When Mg14O24Si5 (Pbam, No. 55) (biaxially strained by +1% in the (001) plane) is calculated with AM05, the E_strain is 1.954 meV/atom and the half-trace of the in-plane stress tensor (compression negative) is 3.091 GPa. When TiFe2Ga intermetallic (P4/mmm, No. 123) is calculated with rVV10 (remark: without LO-TO splitting), the maximum zone-center phonon frequency (no LO-TO splitting) is 298 cm⁻¹.